Simulation summary

Calculations on monoclinic N2Te3O2 (C2/c, monoclinic) with HSE06+D3(BJ) yield a computed E_g of 0.00 eV. With DFT-PBEsol, we obtain for hexagonal MgAuSb (P6_3mc, hexagonal) a cell parameter a of 4.485 Å, a unit cell dimension c of 7.664 Å, a crystal density of 8.533 g/cm3 and a ⟨d_NN⟩ of 2.754 Å. With DFT (r2SCAN), we obtain for rhombohedral ordered GaP0.5As0.5 (R-3m, rhombohedral) a computed lowest direct bandgap of 1.265 eV. In the lab, GaP0.5As0.5 (alloy, F-43m) shows a smallest direct gap of 2.04 eV (polycrystal, 1e+17 carriers per cm³, 300 K, electroreflectance). With optPBE-vdW, we obtain for Ba2AuCuP2 (P-6m2) (at 6 GPa) a V/N of 23.2 Å^3/atom. Calculations on NbGeSi2O8 (Pm) with DFT (r2SCAN) yield an electronic density of states near the Fermi level (within about 0.4 eV) of 0.099 states/eV per atom. With DFT-PBEsol, we obtain for tetragonal ordered IrRhZnAl0.75In0.25 (P-42m, tetragonal) an E_f of -0.56 eV/atom. Calculations on NbTaIr6 (P-6m2) with PET-OMAD-S (machine-learned potential) yield a K_0 of 328 GPa. Calculations on NbIrCo (P63/mmc) with BEEF-vdW yield an electronic density of states near the Fermi level (within about 0.2 eV) of 0.832 states/eV per atom, a shear modulus (VRH average) of 112.8 GPa, an aggregate Young's modulus Y (VRH) of 294.8 GPa, an elastic stiffness constant C11 of 426.9 GPa, an elastic stiffness constant C12 of 211.1 GPa and an elastic stiffness constant C13 of 134.2 GPa. Calculations on InAl2 (I4/mmm) with MACE-MPA-0 (machine-learned potential) (remark: without LO-TO splitting) yield a top zone-centre optical mode of 225 1/cm. With SevenNet-0 (machine-learned potential), we obtain for cubic strontium hexafluorogermanate (SrGeF6) (Fm-3m, cubic) a K_0 of 51 GPa. With PET-MAD-S 1.6 (machine-learned potential), we obtain for monoclinic CsZnAlP2 (C2/m, monoclinic) a V/N of 25.7 Å^3/atom. Calculations on TlScO2 (Ima2) with DFT-PBEsol yield a computed lowest direct bandgap of 2.698 eV.